{"compound": "hexagonal zirconium(IV) selenide", "space_group": "P63mc", "method": "rVV10", "lowest zone-center optical phonon frequency (negative if imaginary) [cm^-1]": 18.91}
{"compound": "trigonal LaY2LuO6", "space_group": "P3m1", "system": "(0001) plane strained biaxially by -1%", "method": "PBEsol", "remark": "without LO-TO splitting", "highest phonon wavenumber at q = 0 (without LO–TO splitting) [cm^-1]": 544}
{"compound": "tetragonal ordered WTiGe0.5Si3.5", "space_group": "P4mm", "method": "r²SCAN+D3(BJ)-ATM", "cell volume per atom [Å³ per atom]": 13.7}
{"compound": "tetragonal WPd3", "space_group": "I4/mmm", "system": "uniaxial strain ε = +2% along [110]", "method": "r2SCAN", "calculated E_gap [eV]": 0.00}
{"compound": "hexagonal KZnP", "space_group": "P63/mmc", "method": "r²SCANh", "calculated smallest direct gap [eV]": 1.856}
{"compound": "trigonal ZrHf2SSe5", "space_group": "P3m1", "system": "uniaxial strain ε = -1% along [11-20]", "method": "r²SCAN+rVV10", "lattice constant a [Å]": 3.742, "cell length c [Å]": 18.47, "mass per unit volume [g/cc]": 6.528, "average nearest-neighbor distance [Å]": 2.642, "minimum distance from Se to its nearest neighbors [Å]": 2.661, "longest center-to-vertex distance in the Se coordination polyhedron [Å]": 2.702}
{"compound": "orthorhombic LaLuCo2Si2", "space_group": "Imma", "system": "uniaxial strain ε = +1.2% along [100]", "method": "r2SCAN", "density of states within about 0.4 eV of the Fermi energy [states/eV per atom]": 0.509, "E(ε) − E(0) [meV atom⁻¹]": 1.776, "uniaxial normal stress (compression negative) [GPa]": 2.262}
{"compound": "tetragonal ScCuSe2", "space_group": "P-421m", "method": "PBEsol", "Debye characteristic temperature from elastic data [K]": 315.7}
{"compound": "rhombohedral MnSnF6", "space_group": "R-3", "method": "r2SCAN", "remark": "not the ground state", "E_form [eV per atom]": -2.82}
{"compound": "orthorhombic CaZn2AlSi", "space_group": "Imm2", "method": "r²SCAN-L", "cell volume per atom [Å³ per atom]": 18.1}
{"compound": "L12 ZrRh3", "space_group": "Pm-3m", "system": "(111) plane strained biaxially by +3.6%", "method": "SCAN", "density of states within about 0.2 eV of the Fermi energy [states/eV per atom]": 0.881, "Fermi-surface average of vF [10⁵ m/s]": 4.325, "E(ε) − E(0) [meV atom⁻¹]": 53.66, "mean in-plane normal stress in the tension-positive convention [GPa]": 14.67}
{"compound": "Pb3CdSn2Te6", "space_group": "Amm2", "method": "HSE06", "cell volume per atom [Å³ per atom]": 32.8}